compound	space group	system	method	remark	result
Ba$_{3}$Ge$_{2}$Si$_{2}$	Immm, no. 71	at 3 GPa	r²SCAN	-	average volume per atom 27.5 Å³/atom
MgHg5SeTe5	P3m1	-0.75% uniaxial strain along [1-100]	PBEsol	doubtful: the k-mesh, or the interpolation on it, may be too coarse	R(589 nm) 37.65 %; RI at 589 nm 3.228; imaginary part of the refractive index at 589 nm 1.683
C$_{11}$H$_{6}$ClO$_{3}$P	P$\bar{1}$, no. 2	at 1.5 GPa	rVV10	-	softest optical mode frequency at q = 0 (negative if unstable) 46.10 cm-1
AuSnSb	C2, no. 5	-	r²SCAN	-	mean bond length between the Sb site and its 4 nearest neighbours 2.777 Å
VMo2Se2Te4	P3m1	on the lattice of HfMo2Se2Te4	r2SCAN+rVV10	-	DOS near E$_{F}$ (about ±0.2 eV) 0.239 states/eV per atom; spin polarization ratio near the Fermi energy 36.42 %; largest local magnetic moment (spin contribution) 1.410 μB
AsS$_{2}$	C2/m, no. 12	-	LDA	-	formation energy -0.19 eV atom⁻¹
MgCdSi$_{2}$As$_{4}$	I$\bar{4}$, no. 82	-	PBEsol+D3	-	softest optical mode frequency at q = 0 (negative if unstable) 57.32 cm-1
Na$_{2}$Cd$_{2}$PSb	R3m, no. 160	-	PBEsol	-	ρ$_{calc}$ 4.821 g/cm^3; mean nearest-neighbour (NN) spacing 2.787 Å; cell length a 4.698 Å; c 22.90 Å; mean bond length between the Na site and its 10 nearest neighbours 3.143 Å
EuLi$_{4}$P$_{3}$	P4/mmm, no. 123	-	SevenNet-0 (machine-learned potential)	without LO-TO splitting	highest Γ-point phonon frequency 422 cm-1
WMo2Ge2Si4	C2/m	-	PET-MAD-S 1.6 (machine-learned potential)	-	softest optical mode frequency at q = 0 (negative if unstable) 152.0 cm-1
CrHfF$_{6}$	I4/mmm, no. 139	at 3 GPa	PBEsol+DMFT	-	largest paramagnetic-state d-shell local moment at long times 3.911 μB; largest instantaneous d-electron local moment 3.934 μB
AgAlGeO$_{4}$	C2, no. 5	-	r²SCAN	-	energy relative to the I$\bar{4}$ ordering with 100% unlike pairs 20.89 meV atom⁻¹
KAg$_{3}$CdC$_{6}$N$_{6}$	P312, no. 149	(0001) in-plane biaxial strain of +1%	PBE0	-	computed minimum direct band gap 4.357 eV
NaBaAgSnS$_{4}$	I$\bar{4}$, no. 82	-	WC	-	electron band mass 0.29 m0
Hf2Ir2Co2InGa	P-4m2	P-4m2 order with 33% unlike pairs	PBEsol	-	computed energy gap 0.00 eV
MgHgZn3S5	Imm2	-	rSCAN	doubtful: it includes the strain energy of another functional's geometry	formation energy -0.95 eV atom⁻¹